First-principles data

Crystal & Case & Functional & Remark & Result \\
\hline
a-HfO$_{2}$ with a surface OH coverage of 6.7 per nm² & reaction HfCl4 → HfCl3* + Cl* at a full inhibitor layer of 1,2,4-triazole (bound by triazole + OH* → C2H2N3* + H2O; 4.2 per nm²), 1.19 nm² cell & r2SCAN+rVV10 & one patch of a glass that a learned potential made & Bader net atomic charge of the reacting O at the saddle point -1.40 e; Bader net atomic charge of the reacting Cl at the saddle point -0.70 e \\
Si(100)-(2×1):Cl with one Cl per dimer atom & reaction Cl* + MoOCl4 → MoOCl5* (bound by one of its O in the place of that Cl), 1.18 nm² cell, gas at 10 Pa & transition-state theory on r2SCAN+rVV10 & this method missed its lab check on sticking probabilities; the product can fall back, so it assumes a further step that takes 1 s; with estimated vibrations & log10 of the net rate per site in s⁻¹ at 150 °C, ignoring competing reactions -13.0; log10 of the net rate per site in s⁻¹ at 250 °C, ignoring competing reactions -12.9; log10 of the net rate per site in s⁻¹ at 350 °C, ignoring competing reactions -12.9; log10 of the net rate per site in s⁻¹ at 450 °C, ignoring competing reactions -12.8 \\
bare W(110) & reaction HfCl4 → HfCl3* + Cl* at a full inhibitor layer of butylsilane (bound by SiH3(nBu) → SiC4H11* + ½ H2; 4.7 per nm²), less one molecule per cell,, 1.48 nm² cell & optB88-vdW//r2SCAN+rVV10 & not checked against measurements; from a constrained structure, not a true saddle; the reference layer relaxed to a lower form; the top may be a constrained point on the way into the layer & transition-state energy relative to the separated reactants -0.19 eV; shift of the transition-state energy by the inhibitor, inhibited less uninhibited surface, each at its best site 2.25 eV \\
bare Mo(110) & reaction MoF6 → MoF4* + F* + F* at a full inhibitor layer of bis(dimethylamino)dimethylsilane (bound by SiMe2(NMe2)2 → SiC6H17N2* + ½ H2; 2.0 per nm²), less one molecule per cell,, 1.54 nm² cell & optB88-vdW//r2SCAN+rVV10 & not checked against measurements & reaction energy to the adsorbed products, relative to the separated reactants -5.48 eV \\
clean Cu(111) surface & reaction Co(CO)3(NO) → O* + C3CoNO3*, 0.88 nm² cell, gas at 10 Pa & transition-state theory on rev-vdW-DF2//r2SCAN+rVV10 & this method missed its lab check on sticking probabilities; the product can fall back, so it assumes a further step that takes 1 s & log10 of the net rate per site in s⁻¹ at 150 °C, ignoring competing reactions -4.1; log10 of the net rate per site in s⁻¹ at 250 °C, ignoring competing reactions -3.7; log10 of the net rate per site in s⁻¹ at 350 °C, ignoring competing reactions -4.9; log10 of the net rate per site in s⁻¹ at 450 °C, ignoring competing reactions -6.2 \\
amorphous SiO$_{2}$ with a methylated surface, used as a model of SiOCH, having 2.8 Si-CH$_{3}$ and 1.4 OH per square nanometer & reaction Co(CO)3(NO) → Co(CO)2(NO)* + CO at a full inhibitor layer of (dimethylamino)trimethylsilane (bound by SiMe3(NMe2) + H* → SiC3H9* + C2H7N; 0.7 per nm²), 1.45 nm² cell & ωB97M-V//r2SCAN+rVV10 & not checked against measurements; its electronic state is in doubt; one patch of a glass that a learned potential made; the slab may have a lower form & reaction energy to the adsorbed products, relative to the separated reactants 0.42 eV; overall reaction energy, separated reactants to separated products 0.60 eV \\
bare TiN(100) & reaction Ru(tmm)(CO)3 → Ru(tmm)(CO)2* + CO* (Ru(tmm)(CO)3 = tricarbonyl(trimethylenemethane)ruthenium) at a full inhibitor layer of 1,3-diisopropylimidazol-2-ylidene (bound by IiPr → C9H15N2* + ½ H2; 1.7 per nm²), 1.78 nm² cell, gas at 10 Pa & transition-state theory on rev-vdW-DF2//r2SCAN+rVV10 & not checked against measurements; from a constrained structure, not a true saddle; its electronic state is in doubt; the product can fall back, so it assumes a further step that takes 1 s; with estimated vibrations & log10 of the net rate per site in s⁻¹ at 150 °C, ignoring competing reactions -15.3; log10 of the net rate per site in s⁻¹ at 250 °C, ignoring competing reactions -15.0; log10 of the net rate per site in s⁻¹ at 350 °C, ignoring competing reactions -14.7 \\
hydroxylated monoclinic ZrO2(-111), with 4.5 bridging OH per nm² & reaction Ru(acac)2(CO)2 → Ru(acac)2(CO)* + CO (Ru(acac)2(CO)2 = bis(acetylacetonato)dicarbonylruthenium), 1.33 nm² cell & optB88-vdW//r2SCAN+rVV10 & r2SCAN+rVV10 missed its lab check on barriers; crowded by its periodic images; includes a rearrangement of the surface; the adsorbed molecule has a nearly broken bond & barrier height measured from the adsorbed state 2.65 eV \\
clean Ru(0001) surface & reaction Hf(NMe2)4 → C8H23HfN4* + H* (by C-H scission; Hf(NMe2)4 = tetrakis(dimethylamido)hafnium) at a full inhibitor layer of p-toluidine (bound by toluidine → C7H8N* + ½ H2; 1.9 per nm²), less one molecule per cell,, 1.57 nm² cell, gas at 10 Pa & transition-state theory on r2SCAN+rVV10 & not checked against measurements; with estimated vibrations & log10 of the net rate per site in s⁻¹ at 150 °C, ignoring competing reactions 4.1; log10 of the net rate per site in s⁻¹ at 250 °C, ignoring competing reactions 4.1; log10 of the net rate per site in s⁻¹ at 350 °C, ignoring competing reactions 4.0 \\
amorphous Si$_{3}$N$_{4}$ surface with 4.3 F atoms and 4.3 NH groups per nm² & reaction Ru(dmbd)(CO)3 → RuC9H10O3* (in which the surface's Si-N bond parts; Ru(dmbd)(CO)3 = tricarbonyl(2,3-dimethylbutadiene)ruthenium), 1.16 nm² cell & r2SCAN+rVV10 & its edge-sharing tetrahedra may be unusually reactive; one patch of a glass that a learned potential made; the slab has a lower form & d(O–Si) of the new bond in the product 1.65 Å; d(C–N) of the new bond in the product 1.36 Å \\
amorphous Al2O3 with 7.2 F per nm² & HfCl4 adsorbed on a full inhibitor layer of aniline (bound by aniline → aniline*; 0.9 per nm²), 1.11 nm² cell, gas at 10 Pa & transition-state theory on rev-vdW-DF2//r2SCAN+rVV10 & not checked against measurements; one patch of a glass that a learned potential made; the slab has a lower form; with estimated vibrations & lg θ$_{eq}$ for molecular adsorption at 250 °C, with no reactions considered -4.0 \\
model Ru native oxide: disordered RuO$_{2}$ overlayer on Ru(0001), 3.8 OH per nm² & reaction Ru(EtCp)2 → C14H17Ru* + H* (by C-H scission; Ru(EtCp)2 = bis(ethylcyclopentadienyl)ruthenium) at a full inhibitor layer of bis(dimethylamino)dimethylsilane (bound by SiMe2(NMe2)2 + H* → SiC4H12N* + C2H7N; 1.9 per nm²), less one molecule per cell,, 1.57 nm² cell & r2SCAN+rVV10 & not checked against measurements; an unconfirmed saddle; one patch of a glass that a learned potential made & transition-state energy relative to the separated reactants 0.27 eV; shift of the transition-state energy by the inhibitor, inhibited less uninhibited surface, each at its best site 0.69 eV \\
Si0.5Ge0.5(100)-(2×1), with one H on each dimer atom & reaction Si-H* + MoF6 → Si-MoF5* + HF, 1.22 nm² cell & r2SCAN+rVV10 & not checked against measurements; one random arrangement of the alloy & overall reaction energy, separated reactants to separated products 0.38 eV \\
a-InGaZnO$_{4}$ with a surface OH coverage of 6.9 per nm² & reaction O-H* + Hf(NEtMe)4 → O-Hf(NEtMe)3* + HNEtMe (Hf(NEtMe)4 = tetrakis(ethylmethylamido)hafnium), 2.33 nm² cell & optB88-vdW//r2SCAN+rVV10 & r2SCAN+rVV10 missed its lab check on barriers; includes a rearrangement of the surface; one patch of a glass that a learned potential made; other bonds change too; the adsorbed molecule has a nearly broken bond; the slab has a lower form & barrier height measured from the adsorbed state 0.08 eV \\
clean Ta(110) surface & HfCl4 adsorbed on a full inhibitor layer of aniline (bound by aniline → C6H6N* + ½ H2; 2.4 per nm²), 1.23 nm² cell, gas at 10 Pa & transition-state theory on rev-vdW-DF2//r2SCAN+rVV10 & not checked against measurements; with estimated vibrations & lg θ$_{eq}$ for molecular adsorption at 250 °C, with no reactions considered -7.0 \\
native oxide of Co metal (wurtzite CoO(0001) model, 5.7 bridging OH groups per nm²) & reaction SiMe2(NMe2)2 → SiMe2(NMe2)* + NMe2* (SiMe2(NMe2)2 = bis(dimethylamino)dimethylsilane), 1.40 nm² cell, gas at 10 Pa & transition-state theory on optB88-vdW//r2SCAN+rVV10 & r2SCAN+rVV10 missed its lab check on sticking probabilities; includes a rearrangement of the surface; this method nearly closes the oxide's gap & Arrhenius activation energy of the reaction from the adsorbed state at 250 °C 0.68 eV; common logarithm of the forward reaction rate coefficient (per second, from the adsorbed state) at 250 °C 8.3; lg(r$_{f}$ / s⁻¹) per site, reverse reaction excluded, T = 250 °C -1.1 \\
clean Co(0001) surface & reaction MoO2Cl2 → MoO2Cl* + Cl* at a full inhibitor layer of butylphosphonic acid (bound by BuPO3H2 → PC4H10O3* + ½ H2; 5.4 per nm²), 1.47 nm² cell, gas at 10 Pa & transition-state theory on r2SCAN+rVV10 & not checked against measurements; from a constrained structure, not a true saddle; the inhibitors move aside, over an unknown barrier; the top may be a constrained point on the way into the layer; with estimated vibrations & log10(ν / s⁻¹) of the reaction out of the adsorbed state at 400 °C 12.8; common logarithm of the forward reaction rate coefficient (per second, from the adsorbed state) at 400 °C -8.2 \\
bare cubic-phase TaN(100) with a distortion & reaction [C6H5N]H* + Hf(NMe2)4 → [C6H5N]Hf(NMe2)3* + HNMe2 (Hf(NMe2)4 = tetrakis(dimethylamido)hafnium) at a full inhibitor layer of aniline (bound by aniline → C6H6N* + ½ H2; 3.9 per nm²), 1.54 nm² cell & optB88-vdW//r2SCAN+rVV10 & not checked against measurements; from a constrained structure, not a true saddle; its electronic state is in doubt; the ideal slab's distortion is peculiar to this cell & transition-state energy relative to the separated reactants 3.65 eV; barrier height measured from the adsorbed state 4.62 eV \\
a-Ta$_{2}$O$_{5}$ with a surface OH coverage of 4.7 per nm² & reaction MoCp2H2 → MoH(C5H5)2* + H* (MoCp2H2 = bis(cyclopentadienyl)dihydridomolybdenum), 1.27 nm² cell & r2SCAN+rVV10 & one patch of a glass that a learned potential made; the slab has a lower form & d(Mo–O) of the new bond in the product 2.14 Å; d(H–Ta) of the new bond in the product 1.78 Å \\
bare WC(0001), W-terminated & reaction Ru(tmm)(CO)3 → Ru(tmm)(CO)2* + CO* (Ru(tmm)(CO)3 = tricarbonyl(trimethylenemethane)ruthenium), 0.88 nm² cell & r2SCAN+rVV10 & - & Bader net atomic charge of the reacting W at the saddle point 1.09 e; Bader net atomic charge of the reacting Ru at the saddle point 0.32 e; Bader net atomic charge of the reacting C at the saddle point 0.43 e \\
amorphous MoO$_{3}$ with 4.1 × 10¹⁴ OH/cm² (model of Mo native oxide) & reaction O-H* + Ru(EtCp)2 → O-Ru(EtCp)* + EtCpH (Ru(EtCp)2 = bis(ethylcyclopentadienyl)ruthenium) at a full inhibitor layer of 3-hexyne (bound by hexyne + H* → C6H11*; 2.7 per nm²), 1.46 nm² cell & optB88-vdW//r2SCAN+rVV10 & not checked against measurements; a higher saddle may lie on the way; a lower path may exist; from a constrained structure, not a true saddle; one patch of a glass that a learned potential made & transition-state energy relative to the separated reactants 1.45 eV; barrier height measured from the adsorbed state 2.39 eV; shift of the transition-state energy by the inhibitor, inhibited less uninhibited surface, each at its best site 1.81 eV \\
bare C54-TiSi2(001) & MoCl5 adsorbed on a full inhibitor layer of bis(dimethylamino)dimethylsilane (bound by SiMe2(NMe2)2 → SiC4H12N* + C2H6N*; 1.3 per nm²), less one molecule per cell,, 1.57 nm² cell, gas at 10 Pa & transition-state theory on rev-vdW-DF2//r2SCAN+rVV10 & not checked against measurements; its electronic state is in doubt; the slab has a lower form; with estimated vibrations & lg θ$_{eq}$ for molecular adsorption at 400 °C, with no reactions considered 0.0 \\